At the r2SCAN+DMFT on the frontier bands at 600 K, paramagnetic level, Ruddlesden–Popper Sr3V2O7 in I4/mmm, #139 shows a lasting local magnetic moment from dynamical mean-field theory for the frontier bands of 1 μB.